First-principles data

r2SCAN on r2SCAN+rVV10 geometries predicts that a surface Ir atom (bonded to 9 Ir, and to Cl of the adsorbate; 0.1 Å above the adsorbate-free surface's top heavy atom; one of 2 alike) beside intact adsorbed AlCl3 on bare Ir(111) (coverage 0.98 per nm²) has an Ir Bader charge (ground state) of 0.05 e and a net Bader charge of the core-ionized iridium atom, core-hole charge included of -0.10 e. LAK + defect scattering theory gives B at an interstitial site (B_i) in rhodium metal in Fm-3m, No. 225 a residual resistivity increase per at.% of defects, dilute limit of 1.36 μΩ cm per at.%. DFT-HSE06 gives Ir at the Si position (Ir_Si) in α-quartz silicon dioxide in P3_221, No. 154 (charge +2, spin 1/2, about C2 symmetry, nucleus: O with 2 Si at 1.59 to 1.64 Å, 3.47 Å from the atom with the most spin, mean of 2 alike) an isotropic hyperfine interaction with the oxygen-17 nucleus of -0.77 MHz, an axial component of the ¹⁷O hyperfine tensor, (A∥ − A_iso)/2 of -0.86 MHz, an e²qQ/h for ¹⁷O of -5.25 MHz, a η_EFG of 0.36, a ∫(ρ↑ − ρ↓) dV over the atom's Voronoi cell of 0.004 electrons and a l = 1 component of the spin population in the atom's PAW sphere of 0.003 electrons. PBE0-D3(BJ) gives gaseous ReCp(CO)2(N2) a shortest Re-C distance, centre to ligand of 1.904 Å, a maximum Re-C distance between the central atom and its ligands of 2.302 Å, a Re-N bond distance, center to ligand of 1.967 Å, an IAO partial charge of the central Re atom of 0.60 e and a QTAIM charge on the central Re of 1.25 e. DFT-r2SCAN gives a Zn atom (neighbours O at 1.93, 1.96, 1.96 and 2.01 Å; nearest metal In at 2.98 Å; 2.66 Å from the defect) at interstitial H (charge 0; as H on metal; nearest metals In at 2.4 Å, Zn at 2.7 Å, Zn at 2.8 Å, Zn at 3.0 Å and In at 3.1 Å) in amorphous In-Ga-Zn oxide (In:Ga:Zn = 3:1:2) (remark: a learned potential made the glass; the structure isn't a minimum in HSE06; the isotropic part lacks core polarization; this form is never the stable one in HSE06) an a_iso(⁶⁷Zn) of -7.4 MHz, a principal ⁶⁷Zn HFCC (smallest in magnitude) of -6.6 MHz, a principal ⁶⁷Zn HFCC (middle in magnitude) of -7.4 MHz and a principal ⁶⁷Zn HFCC (largest in magnitude) of -8.1 MHz. DFT-r2SCAN predicts that PbCdLi2 in F-43m, No. 216 (after r2SCAN structural relaxation) (remark: the lattice has imaginary phonons at 295 K in one or more functionals) has a Fermi velocity averaged over the Fermi surface of 8.37 ×10⁵ m/s. harmonic transition-state theory on RPBE//rev-vdW-DF2 gives the step in which adsorbed CH3CHO and adsorbed O react to give adsorbed CH3CO and adsorbed OH on W(110) a log10 of the forward rate constant in site⁻¹ s⁻¹ at 200 °C and unit coverages of -3.0, a log10 of the forward rate constant in site⁻¹ s⁻¹ at 300 °C and unit coverages of -0.2, a log10 of the forward rate constant in site⁻¹ s⁻¹ at 400 °C and unit coverages of 1.8 and a 300 °C reverse rate constant per site at unit coverages, log10(k/s⁻¹) of 5.0. transition-state theory on rev-vdW-DF2//r2SCAN+rVV10 gives the reaction GeH2* → GeH* + H* (decomposition of an adsorbed fragment; the group's H moves to a surface Ge atom that is two bonds from its site) bridging the two atoms of one dimer (Ge and Ge) on (001)-(2×1) surface of Ge, clean away from the reaction site (2.56 nm² simulation cell) (remark: r2SCAN+rVV10 missed its lab check on barriers) a log10 of the rate constant in s⁻¹ at 300 °C of 7.0, a log10 of the rate constant in s⁻¹ at 400 °C of 8.0 and a log10 of the rate constant in s⁻¹ at 500 °C of 8.6. DFT (LDA) predicts that a SrTiO3/LaAlO3 superlattice (perovskite structure, (001) orientation) (3 cation planes alternating with 1, at zero stress, P4bm space group, pseudo-cubic axes ordered a ≤ b) (remark: the same calculation in PBEsol on the r2SCAN+rVV10 structure missed its lab check) has an aa component of the electronic dielectric tensor of 5.83, an ion-clamped dielectric constant along b of 5.83 and an optical dielectric constant along the c axis of 5.58. harmonic transition-state theory on r2SCAN+rVV10//rev-vdW-DF2 gives Ru(CH3)(CO)2(a) → Ru(CH3)(CO)(a) + CO(a) on the ruthenium (0001) surface (remark: the same calculation in rev-vdW-DF2 missed its lab check on barriers) a log10 of the forward rate constant in s⁻¹ at 200 °C of 10.0, a log10 of the forward rate constant in s⁻¹ at 300 °C of 10.6, a log10 of the forward rate constant in s⁻¹ at 400 °C of 11.0 and a 300 °C reverse rate constant per site at unit coverages, log10(k/s⁻¹) of 7.8. r2SCAN+rVV10 gives the reaction Si-H* + Si2H6 → Si-SiH3* + SiH4 (ligand exchange on a hydrogen-ended surface) on Si(100)-(2×1):H (one H per dimer atom) (computational cell spanning 1.18 nm^2) a length of the new Si-Si bond in the product of 2.33 Å. rev-vdW-DF2 gives gaseous Zr(C11H19O4)2(OtBu)2 (C11H19O4 has SMILES CC(C)(C)OC(=O)C=C([O-])OC(C)(C)C) (from the crystal with space group P-1, 4 formula units per primitive cell, an ordered model of a disordered crystal) a dipole moment μ of 0.35 D and a mean Zr-O bond length of 2.097 Å. PBE0-D3(BJ) predicts that gaseous PH2(OSiMe3) has a dipole moment of 1.92 D, a HOMO level of -7.07 eV, a theoretical E_LUMO − E_HOMO of 6.69 eV, a ZPE of 349.4 kJ mol⁻¹, a S⦵(298 K) of 416 J/(mol K) and a harmonic wavenumber of the strongest infrared band of 963 1/cm. harmonic transition-state theory on RPBE//rev-vdW-DF2 gives the reaction SiO* → O* + Si* on Si-terminated NiSi2(111) a log10 of the forward rate constant in s⁻¹ at 200 °C of -3.1, a log10 of the forward rate constant in s⁻¹ at 300 °C of -0.2, a log10 of the forward rate constant in s⁻¹ at 400 °C of 1.8, a 300 °C reverse rate constant per site at unit coverages, log10(k/s⁻¹) of 6.7 and a common logarithm of the reaction probability per molecule striking the surface from the gas at 300 °C of 0.0. B2GP-PLYP-D3(BJ)//ωB97X-D3(BJ) gives gaseous Zn(GeH3)Cl (name: chloro(germyl)zinc) (remark: not checked against measurements) a vertical ionization energy of 10.36 eV, an IP_ad of 9.69 eV, an adiabatic electron affinity (AEA) of 0.64 eV and a negative-ion vertical detachment energy of 1.65 eV. DFT-r2SCAN predicts that interstitial He (He_i) diffusion in ruthenium aluminide in Pm-3m, No. 221 (highest saddle point along the three-dimensional migration path, He adjacent to 1 Ru and 2 Al) has a d_min(He-Ru) of 1.66 Å, a d_min(He-Al) of 1.97 Å, a distance from He to the nearest ideal Ru lattice site of 1.36 Å and a helium hopping distance of 2.11 Å. PBEsol + Kubo-Greenwood gives Mo80Al20 in amorphous form (static configuration from a melt quench) (remark: the same calculation in r2SCAN missed its lab check on glasses; one sample is partly crystalline; not fully relaxed; a learned potential made the glass) a residual (temperature-independent) part of the resistivity of 123 μΩ-cm. LAK on r2SCAN geometries gives a Zn atom (neighbours O at 1.89 and 1.97 Å; H at 1.58 Å; nearest metal Zn at 3.16 Å; 1.58 Å from the defect) at an O vacancy holding one H (charge 0; as H on metal; the missing O was bonded to 1 Ga and 3 Zn; nearest metals Ga at 1.7 Å, Zn at 2.1 Å, Zn at 2.1 Å, Zn at 2.5 Å and Ga at 3.2 Å) in amorphous gallium zinc oxide with an atomic Ga:Zn ratio of 1:5 (remark: not checked against measurements; a learned potential made the glass; the isotropic part lacks core polarization; this form is never the stable one in HSE06) an a_iso(⁶⁷Zn) of -17.8 MHz, a principal ⁶⁷Zn HFCC (smallest in magnitude) of -11.1 MHz, a principal ⁶⁷Zn HFCC (middle in magnitude) of -20.5 MHz and a principal ⁶⁷Zn HFCC (largest in magnitude) of -21.9 MHz. DFT-PBEsol gives Hf on Al's site paired with one Al vacancy in AlHf in Cmcm, No. 63 (remark: the same calculation in r2SCAN missed its lab check on diffusion in compounds) an a-axis diffusion barrier of 1.31 eV, an activation energy for diffusion along a (formation + migration), stoichiometric crystal at 300 °C of 4.42 eV, a c-axis migration barrier of 0.90 eV and a Q∥c (formation plus migration), stoichiometric crystal at 300 °C of 4.01 eV. DFT-HSE06 predicts that a Si dangling bond (backed by three Si, a centre of the Pb family) near the interface of Si0.75Ge0.25(110)/SiO2 interface with Si0.75Ge0.25 pseudomorphically strained to Si (in the Si0.75Ge0.25, 0.8 Å away from interface 2) (remark: one site in one model; one charge is only metastable; this method failed its lab check on Si and SiC) has a defect level above the Si0.75Ge0.25 VBM for a change of charge from +1 to 0 with atoms frozen in the initial-state geometry of 0.18 eV, a relaxation energy after the vertical transition from charge +1 to 0 of 0.22 eV, a defect level above the Si0.75Ge0.25 VBM for a change of charge from 0 to +1 with atoms frozen in the initial-state geometry of -0.26 eV, a relaxation energy after the vertical transition from charge 0 to +1 of 0.22 eV and a ΔQ = (Σ mi ΔR_i²)^½ between charge states +1 and 0 of 2.1 amu^½ Å. scalar-relativistic r2SCAN predicts that a free pair of neutral iron and platinum atoms (zero of energy at infinitely separated atoms, lowest electronic state obtained) (remark: not checked against measurements) has a pair potential V(r) at r = 0.7 Å of 731.9 eV, a pair potential V(r) at r = 0.8 Å of 413.4 eV and a pair potential V(r) at r = 0.9 Å of 241.8 eV. HSE06 (partly with r2SCAN force constants) + T-matrix and Boltzmann transport gives P on Al's site in wurtzite AlN in P63mc (charge -2, P relaxed off the site, no free-carrier scattering, 1e20 defects/cm³, averaged over directions) (remark: the same calculation in r2SCAN missed its lab check on dopants that give free carriers; the defect's scattering is probably a little low) a phonon thermal conductivity at 300 K with mean free paths limited to 20 nm by boundary scattering of 24.3 W/m-K, a phonon thermal conductivity at 300 K with mean free paths limited to 100 nm by boundary scattering of 43.7 W/m-K and a phonon thermal conductivity at 300 K with mean free paths limited to 1000 nm by boundary scattering of 62.5 W/m-K. detailed balance with unit sticking on r2SCAN+rVV10//rev-vdW-DF2 predicts that cyclo-CH(CH2CH3)CH2CH2CH2CH2 adsorbed on Mo(110) (remark: the same calculation in rev-vdW-DF2 missed its lab check on binding energies) has a log10 k_des (s⁻¹) at 200 °C of 7.1, a log10 k_des (s⁻¹) at 300 °C of 8.8 and a log10 k_des (s⁻¹) at 400 °C of 9.9. optB86b-vdW on r2SCAN geometries gives Ag at the Mo position (Ag_Mo) in dimolybdenum nitride in I4_1/amd, No. 141 (chemical potentials bounded by the elemental phases or spontaneous vacancy formation, competing compounds not considered) (remark: not checked against measurements; the host's order may not be its lowest; the perfect host can distort, which makes this less sure; may not be converged with the cell's size) a dissolution energy of Ag from bulk Ag (Mo-rich) of 1.22 eV and a dissolution energy of Ag from bulk Ag (N-rich) of 0.97 eV.